Computed values

According to PET-OMat-S+D3(BJ) (machine-learned potential), V₂Se₃SN₆Cl₄ (P1) has an incompressibility of 17 GPa. According to LDA, Mg₂GaAl₃O₈ (R3m) (remark: doubtful: it includes the strain energy of another functional's geometry) has a ΔE_f of -3.09 eV per atom. According to r²SCAN-L, Ba₂Al₂P₂N (I4/mmm) has an average DOS within approximately ±0.4 eV of the Fermi level of 0.288 states/eV per atom. At the DD-r²SCANH level, Nb substituting for Cu in CuCNS (P63mc) (1 in 8) shows a calculated electronic gap between occupied and empty levels of 1.962 eV. At the HSE06 level, the (100) surface of TiVAs (P4/nmm) (7.1 Å film) shows an average DOS within approximately ±0.2 eV of the Fermi level of 0.330 states/eV per atom. According to optB88-vdW, HfVF₆ (Fm-3m) has a maximum site-projected spin moment of 2.666 μB. According to BEEF-vdW, an Y-on-In substitution in 3R-CuInO₂ (1 in 7) (remark: doubtful: it includes the strain energy of another functional's geometry) has a substitution energy of -4.92 eV. At the r2SCAN level, As substituting for Te (site 3 of 3) in a sheet of ScSb5Se6Te3 (1 in 9) (remark: doubtful) shows an E_vac − E_F of 5.04 eV. According to BLYP+D3, a Sb-on-Se substitution (next to 1 Cd, 1 Mg and 2 Zn) in MgCdZn₂Se₄ (Cm) (1 in 16) (remark: doubtful: it includes the strain energy of another functional's geometry) has a substitution energy of 2.81 eV. At the PBEsol level, a Br-on-B substitution in YB₆ (Pm-3m) (1 in 24) shows a substitution energy of 5.49 eV. At the N12-SX level, the (100) surface of AgCuIn2Te4 (I-42m) (15.8 Å film) shows a calculated smallest direct gap of 0.866 eV. At the r²SCAN+SOC level, an Al-on-Ga substitution (site 2 of 2) in In₂GeGa₂Te₅ (Cm) (1 in 6) shows an average DOS within approximately ±0.4 eV of the Fermi level of 0.343 states/eV per atom. According to BEEF-vdW, Y5P4Sb (R-3m) has an average DOS within approximately ±0.4 eV of the Fermi level of 0.166 states/eV per atom. At the PBEsol level, a neutral vacancy on the Mn sublattice (next to 8 Al and 6 Mn) in Mn₃FeAl₄ (P4/mmm) (32-atom cell) shows an average outward displacement of the defect's nearest neighbors of -0.032 Å and a maximum change in position of a host atom of 0.067 Å. At the TPSSh level, Y2CI2 (P-3m1) shows a calculated largest energy gap near the Fermi level of 1.000 eV and a calculated electronic gap between occupied and empty levels of 1.000 eV. At the PBEsol level, Mo₂MnCr₂Fe (C2/m) shows an average DOS within approximately ±0.4 eV of the Fermi level of 1.288 states/eV per atom and an enthalpy of mixing ΔH_mix from the R-3m end members Mo₂Cr₃Fe and Mo₂Mn₃Fe of -8.205 meV atom⁻¹.